{"compound": "IGZO", "space_group": "P2/m, No. 10", "system": "tin–vacancy defect pair (Sn(In)–V(In)), Ga and Zn ordered in rows, charge -1, spin 1/2, on the In site with 6 O at a mean 2.19 Å and the In site with 6 O at a mean 2.19 Å, about C1 symmetry, nucleus: In with 6 O at 2.14 to 2.22 Å, 5.07 Å from the atom with the most spin", "method": "PBEsol on HSE06 geometries", "remark": "the isotropic part lacks core polarization", "Fermi contact hyperfine parameter a of ¹¹⁵In [MHz]": -5.55, "b(¹¹⁵In) (A∥ = a + 2b) [MHz]": 0.21}
{"compound": "bixbyite indium sesquioxide", "space_group": "Ia-3, No. 206", "system": "substitutional manganese impurity at the indium site (Mn(In)), charge 0, spin 2, on the In site with 6 O at a mean 2.19 Å, about C2 symmetry, nucleus: In with 6 O at 2.14 to 2.25 Å, 3.39 Å from the atom with the most spin, mean of 2 alike", "method": "r²SCAN on HSE06 geometries", "remark": "the isotropic part lacks core polarization", "Fermi contact hyperfine parameter a of ¹¹⁵In [MHz]": 9.99, "b(¹¹⁵In) (A∥ = a + 2b) [MHz]": 0.48}